Computed values

formula & symmetry & theory & incompressibility [GPa] \\
\hline
RhTa9O24 & P1 & r2SCAN+rVV10 & 172 \\
In2Al2GeTe4 & C2 & r2SCAN+rVV10 & 35 \\
K2NaAgAl4S8 & P21/c & r2SCAN+rVV10 & 45 \\
AgBe2AlO4 & R-3m & DFT-r2SCAN & 198 \\